{"compound": "HfZrO₄", "space_group": "Cmmm", "system": "point defect Coᵢ", "method": "r2SCAN with HSE06 band edges", "remark": "a lower state may be missing; less sure for a partly filled d or f shell; an unsure finite-size correction; the host's gap may be too narrow", "transition level (4+/3+) above E_v [eV]": 0.56, "transition level (4+/3+) below E_c [eV]": 4.73}
{"compound": "N on O's site in amorphous Ga-Zn oxide (Ga:Zn = 1:1)", "system": "at an O site originally bonded to Ga at 1.85 Å, Ga at 1.89 Å, Zn at 1.97 Å", "method": "r²SCAN", "remark": "a learned potential made the glass; not checked against measurements, and a related check on crystals missed; one site in one model; includes a lasting rearrangement of the glass", "transition level (1+/1-) above E_v [eV]": 0.18}